Computed values

* HFeSe2 (Pnnm), (010) surface, 5.9 Å film: PBE density of states within about 0.2 eV of the Fermi level 0.768 states/eV per atom, spin polarisation near the Fermi level -48.57 %
* Sr2FeO4, (001) film, about 12 Å thick (on the ordered crystal's own axes), with Cd for the outermost Sr: PBEsol density of states within about 0.2 eV of the Fermi level 0.275 states/eV per atom, spin polarisation near the Fermi level -51.71 %, largest spin moment on one atom 2.686 μB
* Ni2ZnCu (Fm-3m), (110) surface, 6.0 Å film: LDA (remark: doubtful) density of states within about 0.2 eV of the Fermi level 0.584 states/eV per atom
* Ni1 Pd1 Si2(100) surface (Pmn2<sub>1</sub>), 6.8-Å-thick slab: PBE density of states within about 0.2 eV of the Fermi level 0.443 states/eV per atom
* C1 N1 Ti2(10-10) surface (R-3m), 4.3-Å-thick slab: r2SCAN density of states within about 0.2 eV of the Fermi level 0.513 states/eV per atom
* molybdenum tetraphosphide(001) surface (C2/c), 10.8-Å-thick slab: PBEsol density of states within about 0.2 eV of the Fermi level 0.299 states/eV per atom
* Cu3 Sn1 (P6<sub>3</sub>/mmc): r²SCAN+D3(BJ) density of states within about 0.2 eV of the Fermi level 0.252 states/eV per atom
* orthorhombic dicobalt phosphide(001) surface, 6.5-Å-thick slab: PBE+rVV10L density of states within about 0.2 eV of the Fermi level 1.347 states/eV per atom
* Ge1 Ni2 Si1(100) surface (P2<sub>1</sub>), 13.6-Å-thick slab: RPBE density of states within about 0.2 eV of the Fermi level 0.377 states/eV per atom
* Au1 Mg3(0001) surface (P6<sub>3</sub>/mmc), 4.3-Å-thick slab: PBEsol (remark: doubtful) density of states within about 0.2 eV of the Fermi level 0.363 states/eV per atom
* Si2 Sn1(110) surface (I4/mmm), 11.8-Å-thick slab: PW91+SOC (remark: doubtful: the k-mesh, or the interpolation on it, may be too coarse) density of states within about 0.2 eV of the Fermi level 0.427 states/eV per atom
* molybdenum monocarbide, slab model of the (10-10) surface, around 8 angstroms thick, outermost carbon swapped out for arsenic: PBEsol density of states within about 0.2 eV of the Fermi level 0.727 states/eV per atom